First-principles data

When Zr2HfBa3O9 [P-3m1] is calculated with PBEsol, the static k value is 62.8.
When Rb6Au4BrCl [I4/mmm] is calculated with PBEsol (remark: doubtful), the static k value is 9.0.
When Cs2SI4 [I4/mmm] is calculated with r²SCAN+D4, the static k value is 7.7.
When BeMg3Te2S2 [Cm] is calculated with PBEsol, the static k value is 9.7.
We ran r2SCAN on BiLuO3 [R-3] (under 8 GPa pressure) and found that its static k value is 23.7.
When Be3CdTe4 [R3m] is calculated with PBEsol, the static k value is 9.7.
When Sc2MgSiO6 [R-3] is calculated with PBEsol, the static k value is 15.7.
We ran PBEsol on KInS [P21/m] (remark: doubtful) and found that its static k value is 16.0.
Experimentally, unstrained NbAlO4 (C2/m) has a static permittivity of 12 (ceramic, microwave frequency). When NbAlO4 [P2/c] ((100)-plane biaxial strain: +1%) is calculated with PBEsol, the static k value is 24.4.
When RbAsF4 [C2] is calculated with r2SCAN, the static k value is 6.0.
When Mg6Se5S [P-62m] is calculated with r2SCAN, the static k value is 14.8.
When AgGeP [R3m] is calculated with PBEsol (remark: doubtful), the static k value is 14.0.